MACE-MPA-0 (machine-learned potential) predicts that a neutral Mg-on-Si antisite (site 1 of 2) in MgSiO3 [Imm2] (30-atom cell, from the pure elements) has a formation energy of 4.22 eV. DFT-PBEsol predicts that the neutral point defect V_{Al} in Ni-Cu-Al compound Ni3CuAl4 [Im-3m, cubic] (32-atom supercell, referenced to the pure elements) has a formation energy of 2.33 eV. vdW-DF2 gives the neutral point defect V_{Ba} (13-fold site) in Ba-Ni compound Ba4Ni [Fdd2, orthorhombic] (30-site supercell, μ_Ni at the Ni-rich limit) (remark: doubtful: it includes the strain energy of another functional's geometry) a formation energy of 0.93 eV. DFT (r2SCAN) predicts that the neutral point defect V_{Ru} in Ba3Ru2ZnO9 (barium ruthenium zinc oxide) [P-3m1, trigonal] (30-atom supercell, referenced to the pure elements) has a formation energy of 6.74 eV.